Calculated properties

[rev-vdW-DF2] CH3CCH adsorbed on the nitrogen-terminated (10-11) face of epsilon-phase TaN: smallest bond length between C of the adsorbate and Ta of the surface = 2.14 angstrom, smallest bond length between H of the adsorbate and Ta of the surface = 2.20 angstrom, longest C-H bond length in the adsorbate = 1.14 angstrom, d_max(C-C) within the adsorbate = 1.52 angstrom